{"formula": "amorphous InGaZnO4", "case": "O atom (bonded to 1 In, 1 Ga and 1 Zn; 3.58 Å from the defect) at interstitial H (charge -1; as a hydroxyl; nearest metals Ga at 2.3 Å, In at 2.8 Å, In at 2.9 Å, In at 3.2 Å and In at 3.3 Å)", "xc": "LAK on r2SCAN geometries", "remark": "such values missed their lab check; a learned potential made the glass; it may ionize in a larger cell; metals trap two of the electrons, and in HSE06 such forms are almost never as stable as charge +1", "NQCC C_Q for ¹⁷O [MHz]": 4.59}